DFT results

PET-OMat-S (machine-learned potential) run on Co3Al2Ge (space group Cmmm), on the lattice of Co3Ga2Ge finished: min. optical phonon freq. at Γ (imag. as negative) = 124.5 1/cm
DFT-PBEsol run on Lu2AuCuGe2 (space group P3m1), on the lattice of Y2AuCuGe2 (remark: doubtful) finished: electrical resistivity at 300 K = 57.7 uOhm cm
PET-OMat-S (machine-learned potential) run on CoPtMn intermetallic (space group Imm2) finished: E_form = -0.13 eV/atom
DFT-r2SCAN run on MoCo2 (space group Cmcm) (remark: doubtful: a missing or small moment may come from starting with too little spin, or none) finished: E_form = 0.21 eV/atom